Within DFT-r2SCAN, D022 Al3Hf(112) with 16.4 O atoms per nm², deposited at random and annealed (configurational average (2 samples), supercell area A = 116 Å²) is found to have a mean Al-O bond length at the interface with the substrate, added-atom bonds only of 1.81 Å and a mean Hf-O bond length at the interface with the substrate, added-atom bonds only of 2.08 Å.

CsCl-type ScAl(110) with one adsorbed O atom per cell (128 Å² surface cell) was studied in DFT-r2SCAN (remark: the bare face reconstructs in this cell), where its mean Al-O bond length at the interface with the substrate, added-atom bonds only equals 1.85 Å and its mean Sc-O bond length at the interface with the substrate, added-atom bonds only equals 2.00 Å.

L12 Al3Zr(111) under a thin melt-quenched SiO2 layer (layer with 39 atoms nm⁻², mean of 2 structures, cell cross-section 116 Å²) was studied in DFT-r2SCAN (remark: a learned potential made the layer), where its mean Al-O bond length at the interface with the substrate, added-atom bonds only equals 1.81 Å, its mean Al-Si bond length at the interface with the substrate, added-atom bonds only equals 2.64 Å and its mean Zr-O bond length at the interface with the substrate, added-atom bonds only equals 2.22 Å.

Within DFT-r2SCAN, O-terminated fcc Al(111) (ordered 1×1 adlayer, θ = 1 ML) ((1×1) slab) (remark: the layer's order was imposed) is found to have a mean Al-O bond length at the interface with the substrate, added-atom bonds only of 1.78 Å.

Al-terminated CsCl-type RuAl(100) with 16.1 O atoms per nm², deposited at random and annealed (configurational average (2 samples), supercell area A = 142 Å²) was studied in DFT-r2SCAN, where its mean Al-O bond length at the interface with the substrate, added-atom bonds only equals 1.81 Å and its mean Ru-O bond length at the interface with the substrate, added-atom bonds only equals 2.21 Å.

Within DFT-r2SCAN, Pmmn Cu3Al(100) with one adsorbed O atom per cell (92 Å² surface cell, with the a axis shorter than b) is found to have a mean Al-O bond length at the interface with the substrate, added-atom bonds only of 1.74 Å and a mean Cu-O bond length at the interface with the substrate, added-atom bonds only of 1.94 Å.

Within DFT-r2SCAN, L10 TiAl(111) with one adsorbed O atom per cell (111 Å² surface cell) is found to have a mean Al-O bond length at the interface with the substrate, added-atom bonds only of 1.88 Å and a mean Ti-O bond length at the interface with the substrate, added-atom bonds only of 1.92 Å.

O adatom on CsCl-type RhAl(110), one per surface cell (surface cell area 100 Å²) was studied in DFT-r2SCAN, where its mean Al-O bond length at the interface with the substrate, added-atom bonds only equals 1.79 Å and its mean Rh-O bond length at the interface with the substrate, added-atom bonds only equals 2.50 Å.

CsCl-type NiAl(110) with an ordered adlayer of one O atom per primitive surface cell (primitive surface cell) was studied in DFT-r2SCAN (remark: the layer's order was imposed), where its mean Al-O bond length at the interface with the substrate, added-atom bonds only equals 1.77 Å and its mean Ni-O bond length at the interface with the substrate, added-atom bonds only equals 1.94 Å.